First-principles data

crystal, symmetry, case, functional, remark, result
SiN2, Pa-3, +1.2% uniaxial strain along [001], DFT-PBEsol, -, calculated lowest direct bandgap 5.553 eV
Zr3Co3Zn2Hg, Amm2, -, hybrid DFT (HSE06), -, DOS within ~0.4 eV of E_F 0.425 states/eV per atom; spin polarization near the Fermi level 14.30 %; maximum local spin moment 1.810 Bohr magnetons
Zr2Ti4GeAs2, Amm2, at 4.5 GPa, DFT (r2SCAN), -, mean atomic volume 17.2 Å3/atom
LiNbSe3, R-3, -, SCAN+rVV10, -, m_e* 0.80 m_0
NbMo4PtAl2, Pm, -, hybrid DFT (HSE06), -, mean atomic volume 15.3 Å3/atom
Hf2Mo3N4, P-3m1, -, DFT (r2SCAN), -, mean atomic volume 11.5 Å3/atom
Zr4Si4Te2SeS, Imm2, -, DFT-PBEsol, -, mean atomic volume 19.5 Å3/atom
GeSiO4, P-421m, -0.8% biaxial strain in the (001) plane, AM05, -, m_e* 0.37 m_0
Sc2PtAl4Pb2, I4/mmm, -, SevenNet-0 (machine-learned potential), -, mean atomic volume 20.5 Å3/atom
Ga6AlN2As5, Cm, "-3.6% uniaxial strain along [010], other dimensions held", hybrid DFT (HSE06), -, calculated E_gap 0.75 eV
Tl2InBr4Cl, I4mm, -, DFT (LDA), doubtful: it includes the strain energy of another functional's geometry, heat of formation -1.01 eV per atom
Mg2LaTaO6, R-3, -, DFT (r2SCAN), -, heat of formation -3.20 eV per atom
Sn6Se5, C2/m, on the lattice of Pb6Se5, DFT (r2SCAN), -, average distance from each atom to its closest neighbor 2.851 Å; average distance from the Sn site to its 5 nearest neighbors 3.067 Å
In4Al2N3As3, P3m1, at 6 GPa, DFT (r2SCAN), -, mean atomic volume 18.5 Å3/atom
HgZn5S4Te2, R3, -, Stillinger-Weber (force field), -, mean atomic volume 23.7 Å3/atom
Pb2CrWO6, Fm-3m, +1.6% uniaxial strain along [110], DFT-PBEsol, -, mean atomic volume 12.1 Å3/atom